First-principles data

DFT (r2SCAN) gives an O atom (bonded to 1 Ga and 2 Zn; 3.08 Å from the defect) at an O vacancy (charge 0; the missing O was bonded to 1 In, 1 Ga and 2 Zn; nearest metals Ga at 1.5 Å, Zn at 1.5 Å, In at 2.2 Å, Zn at 2.5 Å and Zn at 3.6 Å) in melt-quenched amorphous InGaZnO4 (quench rate 3 K/ps) (remark: such values missed their lab check; a learned potential made the glass) an electric quadrupole coupling constant C_Q of the O-17 nucleus of 4.13 MHz and a quadrupolar asymmetry parameter ηQ of 0.05.
DD-RSH-CAM predicts that a manganese substitutional on zirconium (Mn_Zr) in t-ZrO2 (remark: less sure for a partly filled d or f shell; this method missed its lab check) has a (0/2+) transition level above the valence band of 1.05 eV, a (0/2+) transition level below the conduction band of 5.62 eV, a (−/0) acceptor level above the valence band of 1.91 eV, a (−/0) acceptor level below the conduction band of 4.75 eV, a (2−/−) double acceptor level above the valence band of 2.74 eV and a (2−/−) double acceptor level below the conduction band of 3.92 eV.
ωB97M-V/SMD//B3LYP-D4 with no outer waters gives the aqueous equilibrium [Cu(H2O)4]⁺ + SO3²⁻ ⇌ [Cu(SO3)(H2O)]⁻ + 3 H2O (ligand, in any protonation state: sulfite) (remark: this method missed its lab check; the method's mean absolute error on like measurements is 8.1 log units) a log K for binding at 25 °C of 13.7 and a standard Gibbs free energy of reaction at 25 °C of -78.0 kJ/mol.
hybrid DFT (HSE06) predicts that a chromium interstitial (Cr_i) in cubic CdS (F-43m) (remark: a lower state may be missing; less sure for a partly filled d or f shell; a charge may not be stable; this method missed its lab check) has a (2+/3+) triple donor level above the valence band of 0.01 eV and a (2+/3+) triple donor level below the conduction band of 2.10 eV.
PBEsol (partly with r2SCAN force constants) + T-matrix and Boltzmann transport gives a carbon substitutional on gallium (C_Ga) in zinc-blende GaAs (F-43m) (neutral charge state, 1 unpaired electron, defect concentration 1 × 10²⁰ cm⁻³) (remark: the same calculation in r2SCAN missed its lab check; leaves out scattering by the defect's spin or reorientation; the change in the bonds probably reaches beyond the atoms calculated; from a small supercell, whose images affect the defect strongly) a mean phonon-defect scattering rate at 0.5 THz (mass perturbation only) of 0.0090 ns⁻¹, a mean phonon-defect scattering rate at 1 THz (mass perturbation only) of 0.16 ns⁻¹, a mean phonon-defect scattering rate at 1.5 THz (mass perturbation only) of 1.2 ns⁻¹, a mean phonon-defect scattering rate at 2 THz (mass perturbation only) of 6.3 ns⁻¹, a mean phonon-defect scattering rate at 3 THz (mass perturbation only) of 37 ns⁻¹ and a mean phonon-defect scattering rate at 4 THz (mass perturbation only) of 8.1 ns⁻¹.
r2SCAN+rVV10 predicts that polar orthorhombic (Pca21) Hf0.5Zr0.5O2 with Y on 6.25% of the cation sites and compensating vacancies on 1.56% of the O sites ((001) film at -2% biaxial strain, one quasi-random Hf15Zr15Y2O63 cell) has a density of 8.236 g/cm³ and an effective frequency of the polar lattice vibrations of 320 cm^-1.
HSE06 (relaxed in HSE06) gives interstitial H in amorphous Ga-Zn oxide (Ga:Zn = 1:1) (mean over sites) (remark: a learned potential made the glass; not checked against measurements; the RPA puts such levels lower in energy) a thermodynamic transition level (+1/-1) below EC (only the hydride considered at q = -1) of -0.32 eV.
ωB97M-V//ωB97X-D3(BJ) predicts that the gas-phase dissociation Al(nPr)Cl⁻ → Al(nPr) + Cl⁻ (remark: not checked against measurements) has an E_diss at 0 K of 1.61 eV.